Simulation summary

hexagonal cadmium sulfide, Ir_Cd center, on 1 of 18 sublattice sites
functional: SCAN+rVV10
theoretical largest spacing between adjacent energy levels near the Fermi level: 0.538 eV
theoretical ε(lowest unoccupied) − ε(highest occupied): 0.538 eV
lab value: undoped CdS (P63mc): band gap 2.4 eV (295 K)

WSn3S5Se3 (Cm), neutral Se vacancy (site 2 of 3), 24-atom cell, from the pure elements
functional: DFT-r2SCAN
energy of formation: -0.40 eV

TaNbW2 (F-43m)
functional: DFT-PBEsol
bulk modulus B: 258 GPa

MgLaRu2Ge2 (P4mm), Ag_Ru center, on 1 of 8 sublattice sites
functional: r2SCAN+rVV10
substitutional energy: 1.58 eV

strontium stannate (SrSnO3) (P21/m), H_O center (site 2 of 3), on 1 of 18 sublattice sites
functional: r2SCAN+D3(BJ)-ATM
total spin moment per cell: 1 μB
max. atomic spin moment m_s: 0.203 μB

Ba4CaAl5Sn (P-6m2), neutral Ba interstitial, 33-atom cell, from the pure elements
functional: MACE-MPA-0 (machine-learned potential)
energy of formation: 2.19 eV

chalcopyrite magnesium germanium phosphide, Rh_Mg center, on 1 of 8 sublattice sites
functional: DFT (LDA)
theoretical largest spacing between adjacent energy levels near the Fermi level: 0.392 eV
theoretical ε(lowest unoccupied) − ε(highest occupied): 0.000 eV
lab value: undoped MgGeP2 (sphalerite, F-43m): band gap 2.0 eV

V2MnPd8, slab cut parallel to the (100) plane, about 13 Å thick, orientation given in the ordered crystal's axes, with nickel in place of the outermost palladium
functional: DFT-PBEsol
remark: doubtful
average nearest-neighbor distance ⟨d_NN⟩: 2.549 angstrom
vertical height h between the lowest and highest atoms: 11.86 angstrom
shortest interatomic distance between a substituted site and the remainder of the film: 2.489 angstrom

K5AuCl4 (C2/m)
functional: PET-OMat-S+D3(BJ) (machine-learned potential)
bulk modulus B: 17 GPa

La10Sn4O3 (I4/mmm), V_La⁰ center (site 3 of 4), 34-atom cell, μ_i = μ_i(pure element)
functional: DFT-r2SCAN
energy of formation: 2.50 eV

TaRh2Al (P4/mmm)
functional: DFT-r2SCAN
average volume per atom: 14.4 Å³/atom

Nb3Ni5Sb5 (P1)
functional: HSE03
theoretical largest spacing between adjacent energy levels near the Fermi level: 0.588 eV
theoretical ε(lowest unoccupied) − ε(highest occupied): 0.588 eV

TaNiGe (Pnma), (001) surface, 3.6 Å thick layer
functional: HSEsol
theoretical E_gap: 0.00 eV

mitrofanovite Pt3Te4, Cd_Pt center (next to 3 Pt and 3 Te), on 1 of 12 sublattice sites
functional: optB88-vdW
DOS near E_F (about ±0.4 eV): 0.362 states/eV per atom

Ti3Pd3SiGe2 (P-62m)
functional: DFT (LDA)
remark: doubtful: it includes the strain energy of another functional's geometry
ΔH_f: -0.80 eV atom⁻¹

W2MoCrN4 (P-6m2)
functional: DFT-PBEsol
single-crystal elastic constant C33: 840.8 GPa
single-crystal elastic constant C44: 217.8 GPa
Poisson's ratio from the Hill-averaged bulk and shear moduli: 0.258
longitudinal wave velocity of the polycrystalline aggregate: 7.418 km/s
shear sound speed (polycrystalline): 4.236 km/s
Debye temperature (elastic): 663.4 K

Zr5RuSb3 (P63/mcm), Ru_Zr⁰ center (7-fold site), 36 atoms/cell
functional: DFT-r2SCAN
mean radial displacement of the defect's first coordination shell (positive outward): -0.224 angstrom
largest displacement of a host atom: 0.683 angstrom

Ni7Al3 (C2/m), Al_Ni⁰ center (site 2 of 4), 30-atom supercell, Ni-rich conditions
functional: DFT-PBEsol
energy of formation: 1.68 eV

LuInSc2Tl4Se8 (C2/m)
functional: DFT-PBEsol
average volume per atom: 25.9 Å³/atom

In4P2AsSb (Cm), Cu_i⁰ center, 32-atom cell, μ_i = μ_i(pure element)
functional: DFT (LDA)
remark: doubtful: it includes the strain energy of another functional's geometry
energy of formation: 1.30 eV

Cu2SnTe3 (Imm2), (100) surface, 6.5 Å thick layer
functional: DFT (LDA)
remark: doubtful: it includes the strain energy of another functional's geometry
surface energy: 0.48 J/m2

Rb2CuVS4 (Fddd), (010) surface, 9.9 Å film
functional: DFT-r2SCAN
surface energy: 0.31 J/m2

SrNiAl2 (R3m), (11-20) surface, 10.5 Å thick layer
functional: vdW-DF3-opt1
remark: doubtful
DOS near E_F (about ±0.2 eV): 0.623 states/eV per atom

HgIn4As4Se (R3m), (11-20) surface, 8.6 Å thick layer
functional: PET-OMAD-S (machine-learned potential)
surface energy: 0.45 J/m2